DFT results

1. pristine Rh(111), surface Rh atom (bonded to H and 9 Rh; level with the adsorbate-free surface's top heavy atom; one of 4 alike) beside reacted SiH2(NMe2)2 (split into C4H12N2Si (on Rh) and 2 × H (on Rh)), coverage 1.01 per nm²: PBEsol ΔSCF on r2SCAN+rVV10 geometries (remark: its lab check passed, but had no case like this; other products may be lower) EB(Rh 3d5/2) (EF = 0, calibrated to one experimental line) 306.80 eV, rhodium 3d5/2 core-electron binding energy shift (ΔCEBE) from the same level in the substrate -0.42 eV